Simulation summary

Experimentally, unstrained Ni3Fe (Cu3Au type, Pm-3m) has a saturation moment per atom of 1.2 μB (ordered, approximate). We ran revPBE on Ni3Fe [C2/m, no. 12] (+1% biaxial (001) strain at constant perpendicular cell length) and found that its total magnetic moment per atom is 1.19 μ_B/atom. We ran r2SCAN on MnZnO3 [R32, no. 155] (+1.5% (0001) biaxial strain) and found that its total magnetic moment per atom is 0.00 μ_B/atom. In the lab, FePt3 (disordered, Fm-3m) shows a saturation moment per atom of 1 μB (disordered by plastic deformation, 24.9 at.% Fe). When L12 FePt3 [Pm-3m] is calculated with WC (remark: not the ground state), the total magnetic moment per atom is 1.04 μ_B/atom. When InSbNi2O6 [R3, no. 146] (-3% (0001) biaxial strain) is calculated with PBEsol, the total magnetic moment per atom is 0.00 μ_B/atom. When La2TiMnS6 [Fm-3m, no. 225] is calculated with LDA, the total magnetic moment per atom is 0.20 μ_B/atom. When Mn2AgAl [P4/mmm, no. 123] (ferromagnetically ordered) is calculated with LDA, the total magnetic moment per atom is 1.33 μ_B/atom. We ran r2SCAN on Li2Ag2VO4 [Amm2, no. 38] and found that its total magnetic moment per atom is 0.00 μ_B/atom. We ran RPBE+U on Mn2PCl [P3m1] (spins ferromagnetic) and found that its total magnetic moment per atom is 1.98 μ_B/atom. When Sr2TiMnO6 [P4/mmm, no. 123] ([110], [001] shear strain component = +1.5%) is calculated with LDA (remark: not the ground state), the total magnetic moment per atom is 0.30 μ_B/atom. When Fe3TeO6 [R3] is calculated with PBEsol, the total magnetic moment per atom is 0.41 μ_B/atom. When Sr2RuTaO6 [P4/mmm, no. 123] (+1.6% (001) biaxial strain) is calculated with r2SCAN, the total magnetic moment per atom is 0.11 μ_B/atom. When MnZnTe2 [R3m] (on the lattice of CoZnTe2) is calculated with r2SCAN+rVV10, the total magnetic moment per atom is 1.24 μ_B/atom. When WFe2Al [Fm-3m, no. 225] is calculated with PBEsol (remark: not the ground state), the total magnetic moment per atom is 0.22 μ_B/atom. When C2/c ferrous metasilicate clinopyroxene (↑↓↑↓ spin stacking of (001) planes) is calculated with revTPSS, the total magnetic moment per atom is 0.00 μ_B/atom. We ran PBE on ScNiSb [F-43m, no. 216] (in the HoNiSb lattice) and found that its total magnetic moment per atom is 0.00 μ_B/atom. When EuBi3 [P4/mmm] (+0.75% biaxial strain in the (001) plane) is calculated with WC, the total magnetic moment per atom is 0.00 μ_B/atom. When MnHg2Ga2 [Fmmm, no. 69] (-1.2% (001) biaxial strain) is calculated with PBE (remark: not the ground state), the total magnetic moment per atom is 0.23 μ_B/atom. When KBaMnO3 [Cmce, no. 64] is calculated with PBE+U, the total magnetic moment per atom is 0.67 μ_B/atom. When SnVS2Se2 [P-6m2] is calculated with LDA, the total magnetic moment per atom is 0.11 μ_B/atom. We ran PBE on Ni4ZnO5 [Immm, no. 71] (+3% (001) biaxial strain) (remark: doubtful) and found that its total magnetic moment per atom is 0.78 μ_B/atom. When Bi3Cr2MnO9 [Cmc21] is calculated with r2SCAN, the total magnetic moment per atom is 0.67 μ_B/atom. When MnFePtNi9 [P3m1, no. 156] (-2.4% (0001) biaxial strain) is calculated with PBEsol, the total magnetic moment per atom is 0.97 μ_B/atom. We ran PBEsol on Al2MnCu [P4/mmm, no. 123] and found that its total magnetic moment per atom is 0.54 μ_B/atom. When PbRuO3 [I4/mcm, no. 140] is calculated with WC, the total magnetic moment per atom is 0.24 μ_B/atom.